DFT results

With r²SCAN, we obtain for Ru6Nb5Sc (#10) a bare plasma frequency ωpl of 4.46 eV, an rms electron group velocity at EF of 3.91 ×10⁵ m/s, a ρλ of 10.6 ×10⁻¹⁶ Ω m², a minimum plasma energy ħω_p of 3.82 eV, a maximum plasma frequency of 4.96 eV and a best-axis ρλ of 8.22 ×10⁻¹⁶ Ω m².